DFT-r2SCAN predicts that SrMnPF in P4/nmm (temp. 600 K) has a lattice contribution to the thermal conductivity of 3.9 W m-1 K-1, a lattice thermal conductivity κ_pure of isotopically pure material of 3.9 W m-1 K-1, a lattice thermal conductivity at a grain size of 100 nm of 2.9 W m-1 K-1, a thermal diffusivity due to phonons of 1.8 mm²/s, an isochoric heat capacity per unit volume of 2.21 MJ/(m³ K) and a heat-capacity-weighted phonon–phonon linewidth in per cent of frequency of 2.7.
DFT-r2SCAN predicts that PdGaF6 in P-1 (temp. 600 K) has a lattice thermal conductivity κL in the a direction of 4.5 W m-1 K-1, a κL,b of 3.9 W m-1 K-1 and a LTC along the c-axis of 5.6 W m-1 K-1.
DFT-r2SCAN gives awaruite (FeNi3) (temp. 600 K) (remark: metallic, and in good metals electrons carry most of the heat; by PBEsol, their part is 370 W/(m K) at 300 K; the lattice part leaves out scattering by electrons, so may be too high) a lattice contribution to the thermal conductivity of 14 W m-1 K-1, a lattice thermal conductivity κ_pure of isotopically pure material of 15 W m-1 K-1, a lattice thermal conductivity at a grain size of 100 nm of 12 W m-1 K-1, a thermal diffusivity due to phonons of 3.7 mm²/s, an isochoric heat capacity per unit volume of 3.73 MJ/(m³ K) and a heat-capacity-weighted phonon–phonon linewidth in per cent of frequency of 1.2.
r²SCAN+rVV10 gives MgAl2Se4 in I-42m (temp. 300 K) a lattice contribution to the thermal conductivity of 12 W m-1 K-1, a lattice thermal conductivity κ_pure of isotopically pure material of 13 W m-1 K-1, a lattice thermal conductivity at a grain size of 100 nm of 6.8 W m-1 K-1, a thermal diffusivity due to phonons of 8.2 mm²/s, an isochoric heat capacity per unit volume of 1.50 MJ/(m³ K) and a heat-capacity-weighted phonon–phonon linewidth in per cent of frequency of 0.69.
r²SCAN+rVV10 gives Hf3Te2 in I4/mmm (at 600 K) (remark: metallic, and in good metals electrons carry most of the heat; by r2SCAN, their part is 12 W/(m K) at 300 K; the lattice part leaves out scattering by electrons, so may be too high) a lattice thermal conductivity κL in the a direction of 5.6 W m-1 K-1, a κL,b of 5.6 W m-1 K-1 and a LTC along the c-axis of 0.66 W m-1 K-1.
r²SCAN+rVV10 predicts that KNiPS4 in P4_2/mnm (temp. 300 K) has a lattice contribution to the thermal conductivity of 1.3 W m-1 K-1, a lattice thermal conductivity κ_pure of isotopically pure material of 1.3 W m-1 K-1, a lattice thermal conductivity at a grain size of 100 nm of 1.2 W m-1 K-1, a thermal diffusivity due to phonons of 0.91 mm²/s, an isochoric heat capacity per unit volume of 1.39 MJ/(m³ K) and a heat-capacity-weighted phonon–phonon linewidth in per cent of frequency of 4.7.
DFT-r2SCAN predicts that Au2Ga2Se3S in C2 (at 600 K) has a lattice thermal conductivity κL in the a direction of 0.50 W m-1 K-1, a κL,b of 0.50 W m-1 K-1 and a LTC along the c-axis of 0.33 W m-1 K-1.
r²SCAN+rVV10 predicts that BaSe2S in P-42_1m (temp. 300 K) has a lattice contribution to the thermal conductivity of 1.4 W m-1 K-1, a lattice thermal conductivity κ_pure of isotopically pure material of 1.4 W m-1 K-1, a lattice thermal conductivity at a grain size of 100 nm of 1.1 W m-1 K-1, a thermal diffusivity due to phonons of 0.95 mm²/s, an isochoric heat capacity per unit volume of 1.43 MJ/(m³ K) and a heat-capacity-weighted phonon–phonon linewidth in per cent of frequency of 3.0.
DFT-r2SCAN predicts that PdP2O7 in P2_1/c (temp. 300 K) has a lattice thermal conductivity κL in the a direction of 6.0 W m-1 K-1, a κL,b of 5.7 W m-1 K-1 and a LTC along the c-axis of 8.7 W m-1 K-1.
r²SCAN+rVV10 predicts that RbI3 in Pnma (temp. 300 K) has a lattice contribution to the thermal conductivity of 0.27 W m-1 K-1, a lattice thermal conductivity κ_pure of isotopically pure material of 0.27 W m-1 K-1, a lattice thermal conductivity at a grain size of 100 nm of 0.25 W m-1 K-1, a thermal diffusivity due to phonons of 0.28 mm²/s, an isochoric heat capacity per unit volume of 0.96 MJ/(m³ K) and a heat-capacity-weighted phonon–phonon linewidth in per cent of frequency of 6.4.
DFT-r2SCAN predicts that Ba3SrRhO6 in R-3c (temp. 300 K) has a lattice contribution to the thermal conductivity of 3.7 W m-1 K-1, a lattice thermal conductivity κ_pure of isotopically pure material of 3.7 W m-1 K-1, a lattice thermal conductivity at a grain size of 100 nm of 2.8 W m-1 K-1, a thermal diffusivity due to phonons of 1.7 mm²/s, an isochoric heat capacity per unit volume of 2.17 MJ/(m³ K) and a heat-capacity-weighted phonon–phonon linewidth in per cent of frequency of 2.6.
DFT-r2SCAN gives WRu3 in P-6m2 (temp. 600 K) (remark: metallic, and in good metals electrons carry most of the heat; by r2SCAN, their part is 40 W/(m K) at 300 K; the lattice part leaves out scattering by electrons, so may be too high) a lattice thermal conductivity κL in the a direction of 11 W m-1 K-1, a κL,b of 11 W m-1 K-1 and a LTC along the c-axis of 4.8 W m-1 K-1.